1. ceria (CeO2), Sc substituting for Ce, spin-polarized, total moment 1 μB at charge state 0 and 0 μB at charge state -1: r2SCAN + one-dimensional multiphonon theory with HSE06 coupling (remark: from an extrapolated curve; such values missed their lab check badly, and real capture can be far faster) σ_p (direct multiphonon, 300 K, q = -1) 1.2e-15 cm²
2. zb-ZnO:La with La on 12.5% of cation sites and compensating cation vacancies on 6.25%, zero external stress, random alloy modelled by one Zn39La6O48 SQS: DFT (r2SCAN) (remark: not checked against measurements) energy relative to the wurtzite phase 22.6 meV per formula unit
3. an extra Ni atom in amorphous SiO2 of low density, charge 0, mean over cells' lowest sites: DFT (r2SCAN) (remark: this method missed its lab check; the glass is a bond-switching model) distance from Ni to its nearest neighbor 1.75 Å
4. thermal ALD of HfSi films on a (210)-oriented, Si-terminated HfSi substrate (b < c < a) by successive exposures to HfCl4 and Si2H6, doses: 10 Pa for 2 s then 100 Pa for 10 s, with 5 s purges: a mean-field microkinetic model on optB88-vdW//rev-vdW-DF2 (worse than guessing on published processes) (remark: this model missed its lab check; no growth of HfSi; that may be false, as this functional puts deposition too far uphill) net Hf deposition per ALD cycle at 100 °C 0.00 atoms/nm², net Si deposition per ALD cycle at 100 °C 0.00 atoms/nm², net Hf deposition per ALD cycle at 200 °C 0.00 atoms/nm², net Si deposition per ALD cycle at 200 °C 0.00 atoms/nm², net Hf deposition per ALD cycle at 300 °C 0.00 atoms/nm², net Si deposition per ALD cycle at 300 °C 0.00 atoms/nm²
5. amorphous GaZnO_x (Ga/Zn = 1/1), Zn atom (bonded to 4 O; 3.79 Å from the defect) at interstitial H (charge +1; as a hydroxyl; nearest metals Zn at 2.2 Å, Ga at 2.3 Å, Zn at 2.4 Å, Zn at 2.6 Å and Ga at 2.6 Å): HSE06 on r2SCAN geometries (remark: such values missed their lab check; a learned potential made the glass) ⁶⁷Zn quadrupolar coupling constant C_Q 14.0 MHz
6. amorphous GaZnO_x (Ga/Zn = 2/1), Zn atom (with a share of the trapped electrons; neighbours O at 2.10, 2.12 and 2.14 Å; nearest metal Ga at 2.43 Å; 4.0 Å from the defect) at interstitial H (charge -1; as a hydroxyl; nearest metals Ga at 2.4 Å, Zn at 2.7 Å, Ga at 2.8 Å, Ga at 3.0 Å and Ga at 3.0 Å): DFT (r2SCAN) (remark: a learned potential made the glass; metals trap two of the electrons) n_s(defect) − n_s(no defect) within the same atom's sphere 0.09
7. amorphous In-Ga-Zn-O (In:Ga:Zn = 3:2:1), O atom (bonded to 3 In and 1 Ga at 1.86 to 2.38 Å), pristine, quenched model 5: DFT (r2SCAN) (remark: such values missed their lab check; a learned potential made the glass) ¹⁷O quadrupole coupling constant (C_Q) 3.65 MHz, EFG asymmetry parameter η 0.63
8. Mn diffusion along the coincidence interface of Cu(111) with Al-terminated wurtzite AlN(0001), commensurate 13:9 interface supercell, rotated 13.9°, AlN strained -2.2%/-2.2%: DFT (r2SCAN) (remark: this method missed its lab check; an idealized interface) migration barrier of the Mn_Cu–V_Cu complex in the [-101] direction 0.83 eV, migration barrier of the Mn_Cu–V_Cu complex in the [1-21] direction 0.83 eV
9. gaseous TeHI, name: hydridoiodotellurium: G0W0@ωB97X-D3(BJ)//ωB97X-D3(BJ) ionization energy of occupied level 1, counted from the highest, degenerate levels grouped 8.4 eV
10. reaction Co(tmeda)Cl2* → Co(CH3N(CH2)CH2CH2N(CH3)CH3)Cl2* + H* on Co/Si-terminated CoSi(100) precovered with 10.2 H per nm², 1.56 nm² cell, tmeda: tetramethylethylenediamine: optB88-vdW//rev-vdW-DF2 (remark: the same calculation in rev-vdW-DF2 missed its lab check on clean surfaces' barriers; the clean surface was searched harder than the layer; it binds differently on the clean surface) E_TS(covered) − E_TS(clean), both relative to the gas phase 2.88 eV
11. Ga2O3 glass, reaction Ga-O + H2 → Ga-H + H-O of one molecule with one Ga-O bond, for one representative 1.92 Å Ga–O bond, attacked Ga coordinated by 5 O, leaving O by 3 Ga, at 113° and 115° to the breaking bond: r2SCAN+rVV10 (remark: not checked against measurements; a learned potential made the glass; the search is unsure in glasses with a metal) pre-reaction complex (PRC) formation energy from the free gas molecule and the empty glass host 0.62 eV
12. amorphous In-Ga-Zn-O (In:Ga:Zn = 1:3:6), Zn atom (bonded to 4 O; to 5 O without the defect; 2.14 Å from the defect) at an O vacancy (charge +2; the missing O was bonded to 1 Ga and 3 Zn; nearest metals Ga at 2.0 Å, Zn at 2.1 Å, Zn at 2.7 Å, Zn at 2.8 Å and Ga at 3.4 Å): LAK on r2SCAN geometries (remark: such values missed their lab check; a learned potential made the glass; the sign means little, as η is near 1) ⁶⁷Zn quadrupolar coupling constant C_Q 36.8 MHz
13. antipolar HfO2, orthorhombic, SG 61 (Pbca), epitaxial constraint: polar phase (101), biaxial strain +3%, orientation chosen by lowest energy for this phase: DFT (PBEsol) (remark: not checked against measurements) shortest axis of the pseudocubic unit cell 5.085 Å, intermediate edge length of the pseudocubic cell 5.132 Å, longest edge of the pseudocubic cell 5.168 Å
14. Pca2₁ Hf0.5Zr0.5O2 with 6.25% Tm on cation sites, compensated by vacancies on 1.56% of O sites, stress-free, one Hf15Zr15Tm2O63 SQS, most favourable unconstrained ferroelectric reversal path identified in a cell of 32 f.u.: r2SCAN+rVV10 (remark: not checked against measurements) energy barrier to polarisation reversal, ΔE_b 40.5 meV per formula unit
15. F-covered monoclinic ZrO2(-111), 18.0 F atoms/nm², ligand transfer F* + AlCl2(CH3) → Cl* + AlFCl(CH3), which hands Cl to a top Zr atom (originally bonded to 5 F and 3 O), lateral cell area of 1.33 nm²: ωB97M-V//r2SCAN+rVV10 (remark: not checked against measurements; the starting site has a lower form; the surface is metastable, as it has a lower form) ΔE_min of the bound states found relative to the separated reactants -1.78 eV, reaction energy from the most strongly bound state found to the separated products 1.94 eV
16. cubic indium oxide, N substituting for O, spin-polarized, total moment 1 μB at charge state +2 and 0 μB at charge state +1: DD-r2SCAN (remark: one charge is never the lowest (negative U); the host also self-traps holes; such values missed their lab check) PL band width W(0 K) for hole capture by the +1 state 0.50 eV
17. adsorbed zinc cluster of 2 atoms on clean TaC(100), energetically preferred flat adsorption geometry: r2SCAN+rVV10 shortest Zn-Zn distance in the cluster 2.46 Å, d_min to surface C 2.08 Å, overall charge state of the cluster from Bader charge analysis 0.06 e, net Hirshfeld spin moment of the cluster 0.0 μ_B, adhesion energy from a single-point free-cluster reference at the supported geometry (positive if bound) 2.13 eV
18. CaF2(111), ligand transfer F* + TiCl4 → Cl* + TiFCl3, which hands Cl to a top Ca atom (originally bonded to 7 F), lateral cell area of 1.52 nm²: RPBE//r2SCAN+rVV10 (remark: not checked against measurements) ΔE_min of the bound states found relative to the separated reactants -0.23 eV, reaction energy from the most strongly bound state found to the separated products -0.01 eV
19. Ta in Im-3m, randomly placed Ru atoms on Ta sites, 3.0 per 100 lattice sites, atoms at rest, averaged over directions: PBEsol + Kubo-Greenwood residual resistivity ρ_0 5.5 micro-ohm cm, specific residual resistivity of the defects ρ_0/c 1.8 μΩ cm per % of sites
20. asymmetric Σ17 61.9° (1 -5 5)/(-7 -1 1) GB in fluorite-type CoSi2 with interstitial C, site ranked 35 of 107 by stability with a machine-learned interatomic potential (1 = most stable), 0.99 solute atoms/nm²: RPBE (remark: not checked against measurements; it moved off that site as it relaxed; may depend on the cell's size) E_seg (vs. most stable site in bulk CoSi2, negative = bound) -0.12 eV
21. ZnO (P63mc) at a doping level of 1.2×10²¹ cm⁻³ (2.78% substitution of Zn by Bi), neutral dopants arranged periodically, cell fixed to the undoped r2SCAN cell: DFT (r2SCAN) (remark: not checked against measurements) spin–orbit coupling (SOC) contribution to the Fermi level position above the conduction band bottom for rigid-band filling of the pure host to the same electron density 0.001 eV
22. GaSb in F-43m, in compression along [111], other stresses relaxed: DFT (r2SCAN) lateral strain normal to both the load axis and [1-10] at 0.8% axial compression 0.1 %, lateral strain normal to both the load axis and [1-10] at 2% axial compression 0.4 %, lateral strain normal to both the load axis and [1-10] at 4% axial compression 0.8 %, lateral strain normal to both the load axis and [1-10] at 6% axial compression 1.3 %, lateral strain normal to both the load axis and [1-10] at 8% axial compression 1.9 %, lateral strain normal to both the load axis and [1-10] at 10% axial compression 2.5 %
23. surface reaction of adsorbed Si3H8 with adsorbed Br, giving adsorbed SiH3SiH2SiH2 and HBr, on Si-terminated tetragonal WSi2(112) carrying 6.4 pre-adsorbed Br per nm², simulation cell of 1.24 nm² in the surface plane: RPBE//rev-vdW-DF2 (remark: the surface itself rearranges; the layer rearranges into a higher form than its reference, and a lower one may exist; the layer has a lower arrangement that the search missed; the barrier may be too high, as the path starts above the reactants' lowest state) reaction barrier referenced to the separately adsorbed reactants 2.96 eV
24. clean Ge(111) 2×2 surface with Ge adatoms, neutral N atom on Ge's site, 1.66 nm² slab cell: r2SCAN+rVV10 (remark: this method missed its lab check; includes a rearrangement of the surface; may include the trapping of the dopant's carrier) segregation energy from the sixth atomic layer to an adatom site, negative if favourable -0.32 eV, ΔE_seg from atomic layer 6 to an adatom-capped site of atomic layer 1 (top layer = 1), negative if favourable -0.69 eV, 6th-to-2nd-layer segregation energy, negative when segregation is favoured -1.25 eV
25. low-density amorphous InGaZnO4 (5.24 g/cm³), nearest metal to an H on metal at an O vacancy holding one H (charge -1; with two electrons trapped on metals): r2SCAN ΔSCF (remark: not checked against measurements; a learned potential made the glass; without the cell's charged background, about 0.2 eV higher per unit of positive charge; some sites may ionize in a larger cell; some sites include a lasting rearrangement of the glass; most sites are probably less stable than at charge +1) Ga 2p core-level shift (CLS) averaged over 16 Ga sites and referenced to the mean Ga binding energy in the defect-free film -0.04 eV, minimum Ga 2p core-level shift (CLS) across 16 Ga sites, referenced to the mean Ga binding energy in the defect-free film -0.45 eV, Ga 2p core-level binding energy shift relative to the Ga average in the defect-free film (maximum over 16 sites where the atom is Ga) 0.53 eV, mean Ga 2p binding-energy shift of the 13 sites coordinated by 3 O and 1 H, referenced to the mean for Ga in the defect-free film 0.00 eV
26. amorphous GaZnO_x (Ga/Zn = 1/2), Zn atom (bonded to 4 O; 3.26 Å from the defect) at an O vacancy (charge 0; the missing O was bonded to 4 Zn; nearest metals Zn at 1.7 Å, Zn at 1.8 Å, Zn at 2.0 Å, Zn at 3.1 Å and Zn at 3.3 Å): DFT (r2SCAN) (remark: such values missed their lab check; a learned potential made the glass) ⁶⁷Zn quadrupolar coupling constant C_Q -10.2 MHz, EFG asymmetry parameter η 0.56
27. gas-phase ion-pair formation e⁻ + AlMe(NMe2)2 → Al(NMe2)2⁺ + CH3⁻ + e⁻: CCSD(T)//ωB97X-D3(BJ) (remark: not checked against measurements) 0 K thermochemical limit for the reaction 9.82 eV
28. clean (10-10) surface of GaN, C atom (bonded to O and Mo, and to N of the surface) of intact adsorbed Mo(CO)6, adsorbed at a surface density of 1.01 × 10¹⁴ per cm²: r2SCAN+rVV10 d(C–O) 1.27 Å, d(C–Mo) 2.27 Å, distance from adsorbate C to the bonded surface N atom 1.38 Å, z coordinate relative to the highest non-hydrogen atom of the slab without adsorbate 1.2 Å
29. Bi3SbTe6 in R-3m, #166, Li interstitial, ordered alloy, chemical potentials referenced to the elemental phases: rev-vdW-DF2 with HSE06 band edges (remark: a lower state may be missing; not checked against measurements) defect formation energy with E_F halfway between the VBM and CBM -1.22 eV, stable charge state q at midgap E_F 1 e
30. an O vacancy with added Cl near the interface of SiO2 on Si3N4, 0.2 Å into the amorphous Si3N4 from interface 1: TASK (remark: one site in one model; a metastable level in HSE06; the same calculation in HSE06 missed its lab check) thermodynamic transition level ε(+1/0) relative to the valence band maximum of amorphous Si3N4 2.01 eV
31. Al,W co-doped antipolar orthorhombic Pbca Hf0.5Zr0.5O2 with 12.5% Al and 6.25% W on the cation sites, zero external stress, random alloy modelled by one Hf13Zr13Al4W2O64 SQS: r2SCAN+rVV10 cell volume normalized per cation site 32.31 Å^3
32. pentatitanium trisilicide in P63/mcm, #193, Fe diffusion via vacancies, occupying the Ti lattice site, associated with a missing Ti atom: DFT (r2SCAN) (remark: this method missed its lab check; a lower path may be missing) activation energy of diffusion at a fixed vacancy concentration 2.68 eV